Calculated properties

Calculations on tetragonal Pd₆AuAg (P4/mmm, No. 123) with GGA-PBEsol yield an isotropic shear modulus μ (Hill approximation) of 58.67 GPa, a Young's modulus (Voigt–Reuss–Hill average) of 159.5 GPa, an elastic stiffness constant C11 of 234.9 GPa, an elastic stiffness constant C12 of 165.2 GPa, an elastic stiffness constant C13 of 166.4 GPa and an elastic stiffness constant C33 of 234.4 GPa. With MACE-MPA-0 (machine-learned potential), we obtain for tetragonal Al₄SnSb₂Se (I4̄2m, No. 121) (cell parameters taken from Ga₄SnSb₂Se) an isotropic shear modulus μ (Hill approximation) of 21.40 GPa, a Young's modulus (Voigt–Reuss–Hill average) of 56.19 GPa, an elastic stiffness constant C11 of 69.77 GPa, an elastic stiffness constant C12 of 41.69 GPa, an elastic stiffness constant C13 of 39.17 GPa and an elastic stiffness constant C33 of 70.72 GPa. With GGA-PBEsol, we obtain for tetragonal Rb₂CaBr₂I₂ (I4/mmm, No. 139) (cell parameters taken from Rb₂CaCl₂I₂) an isotropic shear modulus μ (Hill approximation) of 7.69 GPa, a Young's modulus (Voigt–Reuss–Hill average) of 20.82 GPa, an elastic stiffness constant C11 of 63.01 GPa, an elastic stiffness constant C12 of 13.16 GPa and an elastic stiffness constant C13 of 8.88 GPa. With Stillinger-Weber (force field), we obtain for trigonal Cd₃Zn₃SeTe₅ (P3m1, No. 156) an isotropic shear modulus μ (Hill approximation) of 22.03 GPa, a Young's modulus (Voigt–Reuss–Hill average) of 57.71 GPa, an elastic stiffness constant C11 of 81.48 GPa, an elastic stiffness constant C12 of 37.22 GPa, an elastic stiffness constant C13 of 33.15 GPa and an elastic stiffness constant C33 of 85.64 GPa. Calculations on Hg2Zn5S5Se2 (R3m) with PET-OMat-S (machine-learned potential) yield an isotropic shear modulus μ (Hill approximation) of 25.41 GPa, a Young's modulus (Voigt–Reuss–Hill average) of 66.54 GPa, an elastic stiffness constant C11 of 95.14 GPa, an elastic stiffness constant C12 of 38.99 GPa, an elastic stiffness constant C13 of 36.13 GPa and an elastic stiffness constant C33 of 111.9 GPa. Calculations on orthorhombic TaMoAsP (Imm2, No. 44) with PET-OMat-S (machine-learned potential) yield an isotropic shear modulus μ (Hill approximation) of 88.05 GPa, a Young's modulus (Voigt–Reuss–Hill average) of 228.7 GPa, a Poisson's ratio (Voigt–Reuss–Hill average) of 0.298, a vL (polycrystal) of 5.579 km s⁻¹, a vt (polycrystal) of 2.990 km s⁻¹ and a Debye characteristic temperature from elastic data of 393.4 K. Calculations on monoclinic MoPt₃Ni (C2/c, No. 15) with PET-OMat-S (machine-learned potential) yield an isotropic shear modulus μ (Hill approximation) of 94.72 GPa, a Young's modulus (Voigt–Reuss–Hill average) of 251.2 GPa, a Poisson's ratio (Voigt–Reuss–Hill average) of 0.326, a vL (polycrystal) of 4.668 km s⁻¹, a vt (polycrystal) of 2.372 km s⁻¹ and a Debye characteristic temperature from elastic data of 323.9 K. With MACE-MPA-0 (machine-learned potential), we obtain for tetragonal Ti₇Sn (I4/mmm, No. 139) (cell parameters taken from V₇Sn) an isotropic shear modulus μ (Hill approximation) of 48.97 GPa, a Young's modulus (Voigt–Reuss–Hill average) of 137.1 GPa, an elastic stiffness constant C11 of 302.6 GPa, an elastic stiffness constant C12 of 177.5 GPa, an elastic stiffness constant C13 of 212.5 GPa and an elastic stiffness constant C33 of 249.6 GPa. With r²SCAN, we obtain for Al3BAs4 (Cm) an isotropic shear modulus μ (Hill approximation) of 53.68 GPa, a Young's modulus (Voigt–Reuss–Hill average) of 132.9 GPa, a Poisson's ratio (Voigt–Reuss–Hill average) of 0.238, a Vickers hardness HV from an empirical formula of 8.106 GPa and a vL (polycrystal) of 6.271 km s⁻¹. With MACE-MPA-0 (machine-learned potential), we obtain for KAu3S2 (R-3m) an isotropic shear modulus μ (Hill approximation) of 11.77 GPa, a Young's modulus (Voigt–Reuss–Hill average) of 32.60 GPa, an elastic stiffness constant C11 of 61.85 GPa, an elastic stiffness constant C12 of 35.88 GPa, an elastic stiffness constant C13 of 37.61 GPa and an elastic stiffness constant C33 of 80.65 GPa. Calculations on tetragonal Cd₂SeTe (P4̄m2, No. 115) with GGA-PBEsol yield an isotropic shear modulus μ (Hill approximation) of 14.53 GPa, a Young's modulus (Voigt–Reuss–Hill average) of 39.46 GPa, a total-energy difference E − E_Pmn21 of 3.98 meV/atom, a Poisson's ratio (Voigt–Reuss–Hill average) of 0.358 and a vL (polycrystal) of 3.381 km s⁻¹. Calculations on rhombohedral Hf₃Sn₂O₁₀ (R3̄m, No. 166) with PET-OMat-S (machine-learned potential) yield an isotropic shear modulus μ (Hill approximation) of 88.81 GPa, a Young's modulus (Voigt–Reuss–Hill average) of 234.9 GPa, an elastic stiffness constant C11 of 356.2 GPa, an elastic stiffness constant C12 of 148.3 GPa, an elastic stiffness constant C13 of 188.5 GPa and an elastic stiffness constant C33 of 243.3 GPa. With SevenNet-0 (machine-learned potential), we obtain for tetragonal Zr₅Ni₂Au (P4̄m2, No. 115) an isotropic shear modulus μ (Hill approximation) of 22.81 GPa, a Young's modulus (Voigt–Reuss–Hill average) of 64.03 GPa, an elastic stiffness constant C11 of 148.0 GPa, an elastic stiffness constant C12 of 78.35 GPa, an elastic stiffness constant C13 of 88.16 GPa and an elastic stiffness constant C33 of 212.6 GPa. With MACE-MPA-0 (machine-learned potential), we obtain for trigonal Ga₂Al₄N₃As₃ (P3m1, No. 156) an isotropic shear modulus μ (Hill approximation) of 32.30 GPa, a Young's modulus (Voigt–Reuss–Hill average) of 86.69 GPa, an elastic stiffness constant C11 of 122.8 GPa, an elastic stiffness constant C12 of 75.60 GPa, an elastic stiffness constant C13 of 62.87 GPa and an elastic stiffness constant C33 of 181.9 GPa. With rigid-ion Morse (force field), we obtain for rhombohedral magnesium metagermanate (R32, No. 155) an isotropic shear modulus μ (Hill approximation) of 96.58 GPa, a Young's modulus (Voigt–Reuss–Hill average) of 249.1 GPa, an elastic stiffness constant C11 of 326.7 GPa, an elastic stiffness constant C12 of 139.3 GPa, an elastic stiffness constant C13 of 110.9 GPa and an elastic stiffness constant C33 of 401.6 GPa. Calculations on orthorhombic CaNi₂Pd₂In₆ (Amm2, No. 38) with PET-OMat-S (machine-learned potential) yield an isotropic shear modulus μ (Hill approximation) of 22.95 GPa, a Young's modulus (Voigt–Reuss–Hill average) of 62.68 GPa, a Poisson's ratio (Voigt–Reuss–Hill average) of 0.365, a vL (polycrystal) of 3.709 km s⁻¹, a vt (polycrystal) of 1.708 km s⁻¹ and a Debye characteristic temperature from elastic data of 209.9 K.